Calculated properties

the rock-salt TaC(001) / fcc Rh(111) junction, listed from the bottom up, matched at 3:5 surface cells, strained by up to 2.2%, each crystal's close-packed rows turned from the last one's by 14°; LAK + Landauer transport (remark: the same calculation in r2SCAN missed its lab check on sharp joins of pure metals; an idealized interface); specific resistance: 1.35 fΩ m²; mean electron reflection probability (incident from the lower TaC): 49.7 %; mean electron reflection probability (incident from the upper Rh): 78.9 %; Landauer conductance per area: 0.4779 ×10¹⁵ S/m²
non-crystalline In-Ga oxide of metal composition In:Ga = 1:1, Ga atom (neighbours O at 1.82, 1.86 and 1.96 Å; H at 1.61 Å; nearest metal Ga at 2.86 Å; 1.61 Å from the defect) at interstitial H (charge -1; as H on metal; nearest metals Ga at 1.6 Å, Ga at 2.0 Å, Ga at 2.8 Å, In at 3.2 Å and In at 3.2 Å); r2SCAN (remark: not checked against measurements; a learned potential made the glass; usually not the lowest form at this charge; without the cell's charged background, about 0.2 eV higher per unit of positive charge; with the core hole its sign may differ); initial-state Ga 1s binding-energy shift (relative to its element's mean in the defect-free film): -0.07 eV; initial-state Ga 1s binding-energy shift (relative to the same atom without the defect): -0.09 eV
supported Rh_3 cluster on bare RuAl(110), unreacted with the surface; RPBE (remark: the same calculation in r2SCAN+rVV10 missed its lab check; the heaped form may be barely stable, or a saddle); energy of the heaped or upright form less the flat-lying form: 2.04 eV
the gas-phase reaction SiCl2(OiPr)2 → SiCl(OiPr)2 + Cl; ωB97M-V//PBE0-D3(BJ); bond dissociation enthalpy at 298 K: 494.9 kJ/mol; Gibbs energy of reaction at 298 K and 1 bar: 448 kJ/mol; Gibbs energy of reaction at 500 K and 1 bar: 416 kJ/mol; Gibbs energy of reaction at 700 K and 1 bar: 384 kJ/mol
the reaction MoH2Cp2* + H* → MoH2(Cp)* + CpH* on Mo(321); r2SCAN+rVV10//rev-vdW-DF2 (remark: this method puts whole depositions too far uphill); reaction energy (each species adsorbed separately): -0.68 eV
Σ83 (735)[11-2] symmetric tilt grain boundary in rock-salt TaC; r2SCAN; radius of the largest interstitial hole, to the nearest nucleus: 2.09 Å
interfacial Cu in the Mo(110)/Ti-TiN(111) coincidence interface (Ti-terminated TiN), most stable site, one solute atom per 0.98 nm², matched at 14:13 surface cells, rotated by 0.8°, TiN strained by 0.2% and -2.7%; r2SCAN (remark: an idealized interface, with no sites tried inside the TiN); shortest Cu-Ti distance from the solute: 2.68 Å; shortest Cu-Mo distance from the solute: 2.68 Å; shortest Cu-N distance from the solute: 3.50 Å; Bader charge of the Cu solute: -0.63 e; Hirshfeld magnetic moment of the Cu solute: 0.00 μB; Voronoi volume of the Cu solute: 16.0 Å³
isolated system of one neutral copper atom and one neutral tin atom, lowest electronic state found, relative to the separate atoms; scalar-relativistic ωB97M-V (remark: not checked against measurements); interaction energy (0.3 Å apart): 8988.3 eV; interaction energy (0.35 Å apart): 6033.3 eV; interaction energy (0.4 Å apart): 4218.7 eV; interaction energy (0.45 Å apart): 3032.7 eV; interaction energy (0.5 Å apart): 2162.5 eV; interaction energy (0.6 Å apart): 1152.4 eV